amorphous SiN:H (65 at.% Si, 16 at.% N and 19 at.% H, mass density 2.004 g cm⁻³); r2SCAN+rVV10 (remark: a learned potential made the glass); isochoric specific heat capacity from harmonic phonons at 100 K 0.289 J g⁻¹ K⁻¹; isochoric specific heat capacity from harmonic phonons at 150 K 0.464 J g⁻¹ K⁻¹; isochoric specific heat capacity from harmonic phonons at 200 K 0.605 J g⁻¹ K⁻¹; isochoric specific heat capacity from harmonic phonons at 250 K 0.714 J g⁻¹ K⁻¹; isochoric specific heat capacity from harmonic phonons at 300 K 0.796 J g⁻¹ K⁻¹; isochoric specific heat capacity from harmonic phonons at 400 K 0.908 J g⁻¹ K⁻¹